Calculated properties

formula, symmetry, system, method, remark, isotropic part of the ²⁹Si hyperfine tensor [MHz], axial spin-dipolar term b of the ²⁹Si A-tensor (A∥ = a_iso + 2b) [MHz]
β-Si3N4, -, "substitutional C on the Si site next to substitutional P on the Si site (C_Si–P_Si), charge 0, spin 1/2, about C1 symmetry, nucleus: Si with 4 N at 1.73 to 1.77 Å, 3.0 Å from the atom with the most spin", r2SCAN on HSE06 geometries, the isotropic part lacks core polarization, -77.1, -4.02
α-quartz SiO2, -, "substitutional C on the O site next to substitutional Sn on the Si site (C_O–Sn_Si), charge +1, spin 1/2, about C1 symmetry, nucleus: Si with 4 O at 1.59 to 1.70 Å, 2.93 Å from the atom with the most spin", DD-PBE0 on HSE06 geometries, this charge is never the stable one; the isotropic part lacks core polarization, -21.4, -1.94
4H-SiC, -, "substitutional P on the Si site next to a vacant C site (P_Si–Va_C), 4H polytype, charge +2, spin 1/2, on the quasi-cubic site of C and the quasi-cubic site of Si, about C3v symmetry, nucleus: Si with 4 C at 1.87 to 1.93 Å, 3.05 Å from the atom with the most spin, mean of 3 alike", r2SCAN on HSE06 geometries, the isotropic part lacks core polarization, -25.6, -3.78
Si-I, -, "substitutional C next to substitutional Zn (C_Si–Zn_Si), charge 0, spin 1, about C3v symmetry, nucleus: Si with 4 Si at 2.35 to 2.37 Å, 3.86 Å from the atom with the most spin, mean of 6 alike", HSE06 hybrid DFT, the isotropic part lacks core polarization, -7.00, -2.54
zinc-blende Si0.5Ge0.5, F-43m, "interstitial F (F_i), an ordered alloy, charge 0, spin 1/2, about Cs symmetry, nucleus: Si with 4 Ge at 2.38 to 2.40 Å, 5.51 Å from the atom with the most spin", r2SCAN on HSE06 geometries, this charge is never the stable one; the isotropic part lacks core polarization, -35.2, -2.69